First-principles data

Compound; Symmetry; System; Theory; Remark; Result
CuLaTe₂; P2₁/c, #14; -; r²SCAN+rVV10; -; "rms displacement u_rms of La along [100] at T = 298 K 0.108 Å; root-mean-square displacement of lanthanum atoms along b at 298 K 0.091 Å; √⟨u_c²⟩ of La at 298 K 0.100 Å; rms displacement u_rms of Cu along [100] at T = 298 K 0.128 Å; root-mean-square displacement of copper atoms along b at 298 K 0.141 Å; √⟨u_c²⟩ of Cu at 298 K 0.126 Å"
double perovskite NbLa₂LiO₆; -; -; r²SCAN; -; highest LO frequency of the IR-active modes 671 cm-1
MnMg₂Se₃; Imm2, #44; -; r²SCAN+rVV10; -; V/N 26 Å³/atom
NaAsF₆; Fm3̄m, #225; hole-type charge carriers; r²SCAN with spin–orbit coupling; The holes are so heavy that they may hop rather than move in bands, which the calculation assumes; "thermopower S with 1e+18 carriers/cm³ at 600 K 894 uV/K; thermopower S with 1e+19 carriers/cm³ at 600 K 696 uV/K; thermopower S with 1e+20 carriers/cm³ at 600 K 497 uV/K; thermopower S with 1e+21 carriers/cm³ at 600 K 298 uV/K"
Ge2TeSe; Pmc21; electrons; HSE06 with spin–orbit coupling; -; "thermopower S with 1e+18 carriers/cm³ at 600 K -120 uV/K; thermopower S with 1e+19 carriers/cm³ at 600 K -312 uV/K; thermopower S with 1e+20 carriers/cm³ at 600 K -148 uV/K; thermopower S with 1e+21 carriers/cm³ at 600 K -66 uV/K"
AuSb₂; Pa3̄, #205; -; r²SCAN; without LO-TO splitting; highest optical phonon frequency at Γ 159 cm-1
CdCN₃H₆I₃; Cc, #9; conduction-band electrons; r²SCAN with spin–orbit coupling; -; "thermopower S with 1e+18 carriers/cm³ at 600 K -487 uV/K; thermopower S with 1e+19 carriers/cm³ at 600 K -292 uV/K; thermopower S with 1e+20 carriers/cm³ at 600 K -131 uV/K; thermopower S with 1e+21 carriers/cm³ at 600 K -64 uV/K"
Be₃K₄O₅; C2/c, #15; conduction-band electrons; r²SCAN with spin–orbit coupling; -; "thermopower S with 1e+18 carriers/cm³ at 600 K -497 uV/K; thermopower S with 1e+19 carriers/cm³ at 600 K -301 uV/K; thermopower S with 1e+20 carriers/cm³ at 600 K -126 uV/K"
AlScN₂; Pmc2₁, #26; hole-type charge carriers; HSE06 with spin–orbit coupling; -; "thermopower S with 1e+18 carriers/cm³ at 300 K 586 uV/K; thermopower S with 1e+19 carriers/cm³ at 300 K 391 uV/K; thermopower S with 1e+20 carriers/cm³ at 300 K 218 uV/K; thermopower S with 1e+21 carriers/cm³ at 300 K 96 uV/K"
KTbP4O12; P21; -; r²SCAN; -; "Raman shift of the strongest line 1183 cm-1; strongest Raman peak area as % of total spectral area 22; absolute Raman efficiency of the dominant peak 40 ×10⁻⁹ per cm per sr; Raman efficiency summed over all modes 190 ×10⁻⁹ per cm per sr; average electronic permittivity ε_el 2.59"
Al₂GeSe; I4̄2d, #122; -; r²SCAN; -; "first moment of the normalized aluminum partial phonon density of states 275 cm-1; first moment of the normalized germanium partial phonon density of states 175 cm-1; first moment of the normalized selenium partial phonon density of states 145 cm-1"
Ba2ZrSe2S2; I4/mmm; -; r²SCAN+rVV10; -; "phonon free energy at 50 K 25 meV/atom; phonon free energy at 100 K 19 meV/atom; phonon free energy at 200 K -7 meV/atom; phonon free energy at 298 K -44 meV/atom; phonon free energy at 600 K -200 meV/atom; phonon free energy at 1000 K -466 meV/atom"